Computed values

Pt4Pd (C2/m) (+0.5% biaxial strain in the (001) plane) was studied in DFT (PBEsol), where its longest distance from Pt to its first shell of neighbours equals 2.792 Å and its strain normal to the (001) plane equals -0.653 %.

orthorhombic MnFeCo2Ni4 (Pmm2) was studied in optB86b-vdW, where its net moment equals 1.35 μB per atom.

Within DFT (PBE), rhombohedral ordered Sc0.75Ga0.25N (R-3m) is found to have a bulk modulus of 200 GPa.

rhombohedral SmLa (R-3m) (-0.75% uniaxial strain along [1-100]) was studied in DFT (PBE), where its net moment equals 3.30 μB per atom.